First-principles data

| Formula | Symmetry | measured | Method | Remark | Result |
|---|---|---|---|---|---|
| Li2SiH4Cl2 | P3 | - | r²SCAN+rVV10 | - | E_exfol 9.9 meV/Å² |
| La4Si2Bi | I-42d | - | r2SCAN | - | crystal density 6.30 g/cm^3; signed distance to the hull of all other phases (positive above) 20 meV atom⁻¹; atomization energy per atom 4.78 eV/atom; Fermi-level density of states 0.83 per eV per atom |
| TiCuKS3 | Cmcm | - | r2SCAN | - | enthalpy of formation -1.3 eV/atom |
| MgBaO2 | P4/mmm | - | r²SCAN+U | - | crystal density 5.03 g/cm^3 |
| SrBiF7 | C2/c | - | r2SCAN | - | crystal density 5.08 g/cm^3; atomization energy per atom 3.92 eV/atom |
| Si3H3OBr7·H2O | P1 | - | r²SCAN+D4 | - | lowest Γ-point optical vibrational wavenumber 18 1/cm; wavenumber of the highest vibrational mode at the Brillouin zone center with TO–LO splitting 3788 1/cm |
| DyTaRh6 | Fm-3m | - | r2SCAN | - | enthalpy of formation -0.6 eV/atom |
| CaF2 | P4/nmm | CaF2 (CaF2 type, Fm-3m): density = 3.18 g/cm³; CaF2 (Fm-3m): cohesive energy = 1548 kJ/mol (298 K, enthalpy of atomization at 25 C) | PBE | - | crystal density 3.23 g/cm^3; signed distance to the hull of all other phases (positive above) 105 meV atom⁻¹; atomization energy per atom 5.23 eV/atom |
| AgTbBaS3 | C2/m | - | r2SCAN | - | enthalpy of formation -1.9 eV/atom |
| Li2Mg(CO3)2 | P-1 | - | r²SCAN+rVV10 | - | enthalpy of formation -2.1 eV/atom |
| AlGaCa | P-6m2 | - | r2SCAN | - | G 29 GPa; Young modulus 70 GPa |
| Au3TeI | R3m | - | HSE06 | - | calculated minimum direct band gap 3.40 eV |
| Si7P3H13 | P1 | - | r2SCAN | - | magnetic moment 0.0 Bohr magnetons per atom |
| AlTlTe2 | P21/c | - | HSE06 | - | calculated energy band gap 2.0 eV |
| IrSiSb | Pmn21 | - | r2SCAN | - | crystal density 10.22 g/cm^3; signed distance to the hull of all other phases (positive above) 189 meV atom⁻¹; atomization energy per atom 5.15 eV/atom; Fermi-level density of states 0.14 per eV per atom |
| OsMg2Li3O6 | C2/m | - | r2SCAN | - | volume per atom 9 A^3/atom |
| Ni2Ga | P63/mmc | - | PBE | - | calculated energy band gap 0.0 eV |
| RhCa3O6 | P21/c | - | r2SCAN | - | calculated minimum direct band gap 0.58 eV |
| Cs2PtIrO4 | C2/m | - | r2SCAN | the magnetic order is undecided | maximum local moment m_max 0.21 Bohr magnetons; saturation magnetic polarisation J_s 0.03 T; magnitude of the spin polarization at the Fermi level 54 %; magnetic energy difference ΔE = E_other − E_FM (lowest-energy other order) 0.0 meV per magnetic atom |
| NpAcO4 | P21/c | - | PBEsol | - | volume per atom 15 A^3/atom |
| Co3Cs4F12 | R-3m | - | r²SCAN+U | - | enthalpy of formation -2.6 eV/atom |
| ScYbS2 | R-3m | - | r2SCAN | - | G 63.2 GPa; Young modulus 153 GPa |
| ditungsten trinitride (W2N3) | I4/mmm | - | PBE | - | enthalpy of formation -0.2 eV/atom |
| Mn12NiCl20F6 | P-3 | - | r²SCAN+U+rVV10 | - | magnetic moment 1.5 Bohr magnetons per atom |